Cr2Pt3 [I4/mmm] by MS0 (remark: doubtful) → maximum site-projected spin moment 2.510 Bohr magnetons
LaCuF6 [R-3m] by TASK → maximum site-projected spin moment 1.172 Bohr magnetons
Na2MnF6 [P-31m], ferromagnetic (0001) sheets with alternating magnetization by r²SCAN → maximum site-projected spin moment 2.575 Bohr magnetons, E − EFM (FM-initialized reference) -0.34 meV per Mn atom
CrSn2O6 [P42/mnm] by LAK → maximum site-projected spin moment 2.152 Bohr magnetons, median energy of optical excitations 4.980 eV
C8H12Cl4N4O2V2 [P-1], external pressure of 1 GPa by r²SCAN+rVV10 → maximum site-projected spin moment 0.731 Bohr magnetons
U3O8 [P-62m], started as Amm2 by HSE12s → maximum site-projected spin moment 0.602 Bohr magnetons
Mn3TeO6 [R-3] by r²SCAN → maximum site-projected spin moment 4.540 Bohr magnetons, median energy of optical excitations 8.364 eV
FeAg2CuO4 [P2/m] by HSE (remark: doubtful) → maximum site-projected spin moment 2.039 Bohr magnetons
Cu2MnSiSSe3 [Cm] by PBE0 → maximum site-projected spin moment 4.474 Bohr magnetons
Mn3As2O8 [P-1] by GGA-PBEsol (remark: not the ground state) → maximum site-projected spin moment 4.189 Bohr magnetons
Co7In [Fm-3m] by PBEsol+SOC → maximum site-projected spin moment 1.719 Bohr magnetons, largest absolute orbital contribution to an atom's magnetic moment 0.097 Bohr magnetons
Cr2Al [P-3m1], moments aligned in the same direction by OFR2 → maximum site-projected spin moment 0.000 Bohr magnetons [expt.: Cr2Al (I4/mmm): ordered moment 0.9 μB (for Cr, neutron diffraction)]
Ba6Ni5O15 [R32], -1% biaxial strain in the (10-10) plane by GGA-PBEsol → maximum site-projected spin moment 1.488 Bohr magnetons, ΔE vs. the undeformed cell 2.065 meV/atom, mean in-plane stress (negative in compression) -2.176 GPa
VSn4 [I-42m], +1% uniaxial strain along [100] by r²SCAN (remark: doubtful) → maximum site-projected spin moment 1.950 Bohr magnetons
Pb2ErNbO6 [Fm-3m] by r²SCAN+SOC → maximum site-projected spin moment 2.853 Bohr magnetons, largest absolute orbital contribution to an atom's magnetic moment 2.742 Bohr magnetons
V2OF5 [C2], biaxially strained by -3.6% in the (001) plane by HSE → maximum site-projected spin moment 1.558 Bohr magnetons
SrCuCl4 [I4/mcm] by LDA → maximum site-projected spin moment 0.001 Bohr magnetons
C12H10CuN12 [P-1], biaxially strained by -0.75% in the (001) plane by r²SCAN+D3(BJ) → maximum site-projected spin moment 0.678 Bohr magnetons, ΔE vs. the undeformed cell 0.079 meV/atom, mean in-plane stress (negative in compression) -0.132 GPa
CuAs2O6 [P-1] by PBEsol+D3(BJ) → maximum site-projected spin moment 0.587 Bohr magnetons
CuNb2O6 [C2/m] by LDA (remark: not the ground state) → maximum site-projected spin moment 0.587 Bohr magnetons
ZnCdMnNbO6 [P1], magnetic ordering: ferromagnetic by r²SCAN+rVV10 → maximum site-projected spin moment 3.385 Bohr magnetons
PdFeCl4 [I-4], up-down-up-down spin configuration by GGA-PBEsol → maximum site-projected spin moment 3.400 Bohr magnetons
MoSbF6 [R-3] by r²SCAN → maximum site-projected spin moment 2.592 Bohr magnetons, median energy of optical excitations 8.428 eV
Li4NpO5 [I4/m] by PBEsol+SOC → maximum site-projected spin moment 0.957 Bohr magnetons, largest absolute orbital contribution to an atom's magnetic moment 0.629 Bohr magnetons